compound & symmetry & case & theory & work function Φ [eV] \\
\hline
ScPdAu4 & - & (010)-oriented slab, thickness: approx. 9 Å, indexing: ordered cell, substitution: Ag for outermost Au & rev-vdW-DF2 & 4.64 \\
ZrTe2 (zirconium ditelluride) & C2/m & (100) face, 9.5 Å slab & PBEsol & 4.57 \\